Calculated properties

Compound & Symmetry & Case & Functional & Remark & Result \\
\hline
monoclinic HfO$_2$ & - & Ni$_{Hf}$ defect, charge -2, spin 1, about C1 symmetry, nucleus: Hf with 7 O at 1.97 to 2.28 Å, 3.78 Å from the atom with the most spin & hybrid DFT (HSE06) & hardly checked against measurements for such a metal; the isotropic part lacks core polarization & principal ¹⁷⁷Hf hyperfine value (smallest in size) 5.71 MHz; principal ¹⁷⁷Hf hyperfine value (middle in size) 5.98 MHz; principal ¹⁷⁷Hf hyperfine value (largest in size) 6.85 MHz \\
cubic Cu & Fm$\bar{3}$m & free-standing 3.1 nm thick (111) film, 15 atomic layers, with 9 H atoms/nm² adsorbed in an ordered layer on the top face, 300 K, current along [10-1], by projection on atomic spheres & DFT (r2SCAN) & - & share of the ballistic conductance (layer 12 from the top) 6.8 %; share of the ballistic conductance (layer 13 from the top) 6.9 %; share of the ballistic conductance (layer 14 from the top) 6.4 %; share of the ballistic conductance (layer 15 from the top) 6.8 % \\
methylated amorphous SiO$_2$ as a model for SiOCH, with 2.8 Si–CH$_3$ nm⁻² and 1.4 OH nm⁻² & - & reaction OH* + iPrOH → OiPr* + H2O (iPrOH = isopropanol), 1.45 nm² cell, gas at 10 Pa & transition-state theory on HSE06-D3(BJ)//r2SCAN+rVV10 & r2SCAN+rVV10 missed its lab check on sticking probabilities; one patch of a glass that a learned potential made; the slab may have a lower form & Arrhenius activation energy of the reaction from the adsorbed state (250 °C) 1.35 eV; log10 of the rate constant of the reaction from the adsorbed state in s⁻¹ (250 °C) -1.5; log10 of the reverse rate constant in s⁻¹ (250 °C) 0.2; log10 of the reaction probability per collision (250 °C) -11.4 \\
thermal ALD of Rh on Rh(111) from Rh(acac)(cod), then O3, then H2 & - & doses: 10 Pa for 2 s then 100 Pa for 10 s then 100 Pa for 10 s, with 5 s purges, acac: acetylacetonate, cod: 1,5-cyclooctadiene & a mean-field microkinetic model on r2SCAN+rVV10//rev-vdW-DF2 (worse than guessing on published processes) & this model missed its lab check; the model has no sink for the precursor's carbon, so any that stays limits growth; no sign that the precursor is stable; the slab's lower magnetic state isn't used & highest temperature of the ALD window (scanned from 50 to 400 °C) 400 °C \\
the gas-phase reaction Si(NHiPr)(OMe)3 → Si(NH2)(OMe)3 + propene & - & - & PBE0-D3(BJ) & - & magnitude of the transition state's imaginary frequency 876 cm-1; C-H distance in the transition state (breaking bond) 1.771 Å; N-C distance in the transition state (breaking bond) 1.605 Å; N-H distance in the transition state (forming bond) 1.117 Å \\
GaN in the NaCl (B1) structure containing 25% magnesium and 12.5% niobium on the metal sites & - & stress-free, one quasi-random Ga30Mg12Nb6N48 cell & r2SCAN+rVV10 & not checked against measurements & lattice constant a 4.280 Å \\
reaction Al(Me-amd)(CH3)2* → Al(CH3)2* + Me-amd* on Ru(0001) & - & Me-amd: N,N'-dimethylacetamidinate & optB88-vdW//rev-vdW-DF2 & this method puts whole depositions too far uphill; a bond is so stretched that an adsorbate may be little more than its pieces & reaction energy (each species adsorbed separately) 0.11 eV \\
bare amorphous InGaZnO$_4$ substrate & - & C atom (bonded to O and 2 C, and to O of the surface) of intact adsorbed hexafluoroacetylacetone (enol), coverage 0.86 per nm² & r2SCAN+rVV10 & one small patch, and a learned potential made the glass; at best metastable, as a reacted form is lower; a bond of the surface opens & bond length C-O 1.50 Å; shortest bond length C-C 1.50 Å; longest bond length C-C 1.55 Å; bond length C-O (to the surface) 1.35 Å; height above the adsorbate-free surface's top heavy atom 0.7 Å \\
MgO & Fm-3m & Fe on Mg's site, in its lowest form at each charge & DFT (r2SCAN) & the supercell may bias an open shell's anisotropy; not checked against measurements & slope of the formation energy with tensile biaxial strain in the (001) plane (charge +1, Fermi level at the valence band top) -10 meV/%; slope of the formation energy with tensile strain under uniaxial stress along [110] (charge +1, Fermi level at the valence band top) -5 meV/% \\
BaZrO$_3$ perovskite & - & (111) film at -2% biaxial strain, space group P-1, pseudocubic axes a ≤ b ≤ c & r2SCAN+rVV10 & not checked against measurements; its symmetry isn't settled & lattice constant a 4.154 Å; lattice constant b 4.161 Å; lattice constant c 4.163 Å; volume per formula unit 71.91 Å³; mean bond angle at the anions that join octahedra 172.4 degrees; largest deviation of a cell angle from 90° 1.4 degrees \\
Hf$_{0.5}$Zr$_{0.5}$O$_2$:B (12.5 cat%) in the monoclinic P21/c phase with compensating V_O on 3.12% of sites & - & stress-free, one quasi-random Hf14Zr14B4O62 cell & DFT (PBEsol) & not checked against measurements & shortest edge of the pseudocubic cell 5.125 Å; middle edge of the pseudocubic cell 5.148 Å; longest edge of the pseudocubic cell 5.279 Å \\
unsupported (001) nanosheet comprising 4 cationic layers of orthorhombic Pca21-ZrO$_2$ & - & polar axis c, with 2 H2O taken up on each face and 1 × (H⁺ taken off on the positive face and H⁺ added on the negative face) per 27 Å² cell & one-shot HSE06 on r2SCAN+rVV10 orbitals and geometries & not checked against measurements; rough, as the bare film leaves this phase & energy change from the bare film (per cell, taking up H2O, negative if favorable) -4.723 eV \\
orthorhombic zirconium silicide (ZrSi$_2$) & Cmcm & off-center H on Si's site, the 4c Si site whose nearest neighbor is Si at 2.60 Å & DFT (PBEsol) & not checked against measurements & formation energy relative to that of H's most stable site (extreme Zr-rich limit, where a native defect costs no energy) 0.51 eV; formation energy relative to that of H's most stable site (extreme Si-rich limit, where a native defect costs no energy) 1.75 eV; formation energy relative to that of H's most stable site (chemical potentials midway between their two extremes) 0.51 eV \\
(0001)-oriented wurtzite Al$_{0.86}$Sc$_{0.14}$N between shorted (111)-oriented copper electrodes & - & 8 cation planes thick, ordered alloy with zigzag chains of the rarer cation, fcc Cu strained to fit the film, abrupt single-domain model, planes counted from the interface that the polarization points away from & r2SCAN+rVV10 & not checked against measurements & density of states at the Fermi level in cation plane 7 0.0049 per eV per cation; density of states at the Fermi level in cation plane 8 0.028 per eV per cation \\
amorphous indium gallium zinc oxide with an atomic ratio of In:Ga:Zn = 1:3:6 & - & Zn atom (neighbours O at 1.85, 1.89 and 1.95 Å; nearest metal Zn at 2.57 Å; 2.62 Å from the defect) at an O vacancy (charge +2; the missing O was bonded to 1 Ga and 3 Zn; nearest metals Zn at 2.1 Å, Ga at 2.3 Å, Zn at 2.5 Å, Zn at 2.6 Å and Zn at 3.1 Å) & DFT (r2SCAN) & not checked against measurements; a learned potential made the glass; includes a lasting rearrangement of the glass; without the cell's charged background, about 0.2 eV higher per unit of positive charge; with the core hole its sign may differ & initial-state Zn 1s binding-energy shift (relative to its element's mean in the defect-free film) 0.65 eV; initial-state Zn 1s binding-energy shift (relative to the same atom without the defect) 0.57 eV \\
rutile cell of 8 TiO$_2$ formula units with 2 Ti replaced with Gd and 1 O atom removed & - & lowest arrangement found, stress-free, space group Imm2, the ideal rutile cell's axes a ≤ b, single domain at 0 K and fixed strain & DFT (PBEsol) & the same calculation in r2SCAN+rVV10 missed its lab check; its symmetry isn't settled; undoped rutile TiO2 comes out much too soft & mean static permittivity 38.8; static permittivity along a 31.8; static permittivity along b 31.8; static permittivity along c 52.9 \\
hexagonal Ti-Al compound Ti$_3$Al & P6$_3$/mmc & antisite disorder, long-range order parameter 0.00, where 1 is ordered and 0 random & LDA on PBEsol geometries & - & density of states at the Fermi level 0.99 states/(eV atom); energy above the perfect crystal 0.108 eV/atom \\
gas-phase electron-impact dissociative ionization e + PbCl$_3$ → PbCl$_2$⁺ + Cl + 2e & - & - & ωB97M-V//ωB97X-D3(BJ) & not checked against measurements & thermochemical threshold energy at 0 K 11.06 eV \\
hydroxylated α-Al2O3(0001), with 15.3 bridging OH per nm² & - & Zn atom (bonded to 2 C, and to O of the surface) of intact adsorbed ZnMe2, coverage 0.73 per nm² & r2SCAN+rVV10 & - & shortest bond length Zn-C 1.96 Å; longest bond length Zn-C 1.98 Å; bond length Zn-O (to the surface) 2.17 Å; height above the adsorbate-free surface's top heavy atom 2.2 Å \\
TaH on Si-terminated TaSi$_2$(10$\bar{1}$2) & - & - & r2SCAN+rVV10//rev-vdW-DF2 & the same calculation in rev-vdW-DF2 missed its lab check; the surface itself rearranges & formation energy (against Ta(s) and H2(g)) 0.21 eV \\
amorphous indium gallium zinc oxide with an atomic ratio of In:Ga:Zn = 2:1:2 & - & O atom (bonded to 2 In and 1 Zn; 3.92 Å from the defect) at interstitial H (charge -1; as H on metal; nearest metals Zn at 1.6 Å, In at 2.0 Å, Zn at 2.8 Å, Zn at 3.5 Å and Zn at 3.6 Å) & LAK on r2SCAN geometries & such values missed their lab check; a learned potential made the glass; usually not the lowest form at this charge & quadrupole coupling C_Q of ¹⁷O 4.94 MHz \\
H interstitial near Si$_3$N$_4$ on both polar faces of Al$_{0.25}$Ga$_{0.75}$N & - & 5.8 Å into the Al0.25Ga0.75N from interface 2, the N face, (000-1), of Al0.25Ga0.75N against Si3N4, bonded to 1 N at charge +1, bonded to 3 Al at charge -1 & TASK & one site in one model; its depth differs with its charge; the same calculation in HSE06 missed its lab check & transition level above valence band of Al0.25Ga0.75N (+1/-1) 2.74 eV \\
LaCl$_3$(10$\bar{1}$0) surface & - & top La atom (originally bonded to 8 Cl) carrying 2 acac (the surface has 2 Cl fewer), 1.96 nm² cell & r2SCAN+rVV10 & - & Bader charge of the La atom 2.19 e; total Bader charge of the ligands -1.37 e; outward displacement of the La atom -0.05 Å; length of the La atom's shortest bond to the surface 2.87 Å; number of the La atom's remaining bonds to the surface 6 \\
the gas-phase dissociative ionization e⁻ + SnHI2 → SnHI + I⁺ + 2 e⁻ & - & - & r2SCAN-D4//ωB97X-D3(BJ) & not checked against measurements & thermochemical threshold energy at 0 K 11.93 eV \\
orthorhombic Si$_2$N$_2$O & Cmc2$_1$ & Bi$_{Si}$ defect, charge +1 & DFT (r2SCAN) & - & Bader charge of Si (one atom 3.3 Å from the defect's centre) 3.13 e; Bader charge of N (one atom 3.6 Å from the defect's centre) -2.31 e \\
outward nitrogen transport at the (110)-oriented molybdenum surface & - & the most weakly bound atom of an adsorbed layer of 10.7 N atoms/nm² (6 per cell), with the others left on the surface, from its most stable site up to 2.15 Å deep to that on the surface & BEEF-vdW + harmonic transition-state theory on rescaled rev-vdW-DF2 geometries and vibrations & not checked against measurements; the saddle leads to a state with another adatom moved & log10 of the rate constant in s⁻¹ (200 °C) -4.3; log10 of the rate constant in s⁻¹ (300 °C) -1.2; log10 of the rate constant in s⁻¹ (400 °C) 0.9 \\
monoclinic hafnium zirconium oxide (HfZrO$_4$) & Pc & (H$_{i}$–Ga$_{Hf}$) defect complex, polar orthorhombic phase, Hf and Zr in alternate (001) planes, charge -2 & DFT (r2SCAN) & - & Bader charge of O (one atom 1.6 Å from the defect's centre) -1.32 e; Bader charge of O (one atom 1.7 Å from the defect's centre) -1.32 e; Bader charge of O (one atom 2.2 Å from the defect's centre) -1.32 e; Bader charge of O (one atom 2.6 Å from the defect's centre) -1.30 e; Bader charge of Zr (one atom 2.6 Å from the defect's centre) 2.59 e; Bader charge of Hf (one atom 2.6 Å from the defect's centre) 2.59 e \\
Si0.5Ge0.5(100)-(2×1), with one H on each dimer atom & - & C atom (in C5H9N2, which has no bond to the surface; bonded to H and 2 N) of reacted 1,3-dimethylimidazol-2-ylidene (turned into C5H9N2 (with H from the slab, with no bond to the surface)), coverage 0.82 per nm² & r2SCAN ΔSCF on r2SCAN+rVV10 geometries & not checked against measurements; one random arrangement of the alloy; other products may be lower & initial-state part of the C 1s shift (relative to C bonded to 2 N in gaseous IMe) 3.31 eV \\
amorphous indium gallium zinc oxide with an atomic ratio of In:Ga:Zn = 4:1:1 & - & O atom (bonded to 2 In and 1 Ga; 3.39 Å from the defect) at an O vacancy holding one H (charge +1; as H on metal; the missing O was bonded to 2 In and 2 Ga; nearest metals Ga at 1.8 Å, Ga at 2.0 Å, In at 2.3 Å, In at 2.4 Å and Ga at 3.4 Å) & HSE06 on r2SCAN geometries & such values missed their lab check; a learned potential made the glass & quadrupole coupling C_Q of ¹⁷O 4.16 MHz \\
Ta(NtBu)(NEt2)3 adsorbed on bare Si(100), with buckled dimers (p(2×2)) & - & coverage 0.42 per nm², intact & r2SCAN+rVV10 & at best metastable, as a reacted form is lower in r2SCAN+rVV10 & deformation energy of the surface 0.92 eV; deformation energy of the adsorbate 3.16 eV; interaction energy of the deformed adsorbate and surface -7.51 eV; nonlocal dispersion term of the adsorption energy -1.18 eV \\
bare Pt(111) & - & reaction aniline → C6H6N* + H* (by C-H scission), 1.07 nm² cell, gas at 10 Pa & transition-state theory on optB88-vdW//r2SCAN+rVV10 & r2SCAN+rVV10 missed its lab check on sticking probabilities; assumes that the H is carried off; its electronic state is in doubt; with estimated vibrations & log10 of the net rate per site in s⁻¹, ignoring competing reactions (150 °C) -4.1; log10 of the net rate per site in s⁻¹, ignoring competing reactions (250 °C) -0.9; log10 of the net rate per site in s⁻¹, ignoring competing reactions (350 °C) 1.1; log10 of the net rate per site in s⁻¹, ignoring competing reactions (450 °C) 1.1 \\
bare TiN(100) slab & - & reaction [C6H6N]* + RuCp2 → C5H5* + [C6H6N]Ru(C5H5) (RuCp2 = bis(cyclopentadienyl)ruthenium) at a full inhibitor layer of aniline (bound by aniline → C6H6N* + ½ H2; 4.5 per nm²), 1.78 nm² cell, gas at 10 Pa & transition-state theory on rev-vdW-DF2//r2SCAN+rVV10 & not checked against measurements; from a constrained structure, not a true saddle; its electronic state is in doubt; the final products' energy is unknown; with estimated vibrations & log10 of the net rate per site in s⁻¹, ignoring competing reactions (150 °C) -54.4; log10 of the net rate per site in s⁻¹, ignoring competing reactions (250 °C) -44.0; log10 of the net rate per site in s⁻¹, ignoring competing reactions (350 °C) -36.8 \\